AlGa3N2P2 (Cmm2) / PBEsol / longest N–X distance (X = first-shell neighbor): 2.050 Å
KLiTa2O6 (R32) / SevenNet-l3i5 (machine-learned potential) (remark: without LO-TO splitting) / highest Γ-point phonon frequency: 900 cm^-1
Rh2S7Sr3 (I4/mmm) / r2SCAN / electronic density of states near the Fermi level (within about 0.4 eV): 0.470 states/eV per atom
Cu3In5 (Pm) / PBEsol / electronic density of states near the Fermi level (within about 0.2 eV): 0.351 states/eV per atom